Simulation summary

DFT (r2SCAN) gives Ti5Sc2B8O2 (space group Immm) a shear modulus μ of 204 GPa and a Young's modulus of 471 GPa.

DFT-PBE predicts that In3Pd4Tb (space group Im-3m) has a cell volume per atom of 19.0 Å3/atom.

QSGW with the vertex gives BiTeI (bismuth telluride iodide) (space group P3m1) a fundamental gap from vertex-corrected quasiparticle self-consistent GW of 1.88 eV and a smallest direct gap in vertex-corrected quasiparticle self-consistent GW of 1.92 eV. As measured, BiTeI (P3m1) has an optical gap of 0.39 eV (295 K, absorption). As measured, BiTeI (P-3m1) has a band gap of 0.38 eV.

DFT (r2SCAN) predicts that Mo4Li5Cs3O16 (space group R3) has an enthalpy of formation of -2.30 eV per atom.

DFT (r2SCAN) predicts that LiOH·H2O (space group C2/m) has a shear modulus μ of 16.8 GPa and a Young's modulus of 44 GPa.

DFT (r2SCAN) gives CuB9N9I (space group P-6) an electronic contribution to the dielectric constant from r2SCAN of 4.16.

r²SCAN+rVV10 predicts that RbTlAu2I4 (space group I422) has a density ρ of 6.51 g cm⁻³, a formation energy with respect to competing phases of 54 meV per atom and an E_coh of 2.68 eV per atom.

DFT (r2SCAN) gives CoCs4O2Te (space group Imm2) a density ρ of 3.75 g cm⁻³ and an E_coh of 3.10 eV per atom.